Calculated properties

With PBEsol, we obtain for Ca2Mn4PbGe3 [Amm2] a lowest Γ-point phonon frequency excluding acoustic modes (imaginary reported as negative) of 63.65 cm^-1.